{"compound": "β-Si3N4", "system": "Ge(Si)–Si(N) pair, charge +3, Cs symmetry, local vibrational mode: the 4th highest of 4, mostly of atoms other than the defect's Si, in a phonon gap", "method": "DFT (r2SCAN)", "remark": "its lab check passed, but had no case like this; may lie within the host's longitudinal optical band", "harmonic vibrational frequency shift on substituting ³⁰Si for the defect's ²⁸Si [cm-1]": -0.8}
{"compound": "CH2CHCCH_ads on rhodium (211)", "method": "optB88-vdW//rev-vdW-DF2", "remark": "the same calculation in rev-vdW-DF2 missed its lab check", "surface binding energy of the adsorbate, E_b (negative if bound) [eV]": -3.68, "E_form using CH4 gas and H2 gas as references [eV]": 3.11}
{"compound": "wurtzite ZnS with Ca on 16.7% of the cation sites", "system": "stress-free, one quasi-random Zn40Ca8S48 cell", "method": "DFT (PBEsol)", "remark": "the same calculation in HSE06 missed its lab check", "calculated VBM–CBM gap (counting any defect levels) [eV]": 2.2}
{"compound": "amorphous In-Ga-Zn oxide (In:Ga:Zn = 3:1:1)", "system": "O atom (bonded to 3 In; 3.33 Å from the defect) at interstitial H (charge -1; as H on metal; nearest metals Zn at 1.7 Å, In at 1.9 Å, In at 3.0 Å, In at 3.3 Å and Ga at 3.4 Å)", "method": "DFT (r2SCAN)", "remark": "not checked against measurements; a learned potential made the glass; usually not the lowest form at this charge; without the cell's charged background, about 0.2 eV higher per unit of positive charge; with the core hole its sign may differ", "O 1s binding energy shift without final-state effects, relative to the O average in the defect-free film [eV]": -0.71, "O 1s binding energy shift in the initial-state approximation, relative to the same atom without the defect [eV]": -0.33}